| Compound | System | Theory | Remark | Core-level Ge 2p binding-energy shift (relative to the mean line inside the Ge) [eV] |
|---|---|---|---|---|
| GeO2/Ge(001) stack | Ge atom (bonded to 1 H at 1.53 Å and 3 Ge at 2.40 to 2.46 Å; 0.9 Å into the Ge from the interface) in a stack | HSE06 ΔSCF | atoms' shifts narrowly missed their lab check; one small model of the interface | -0.12 |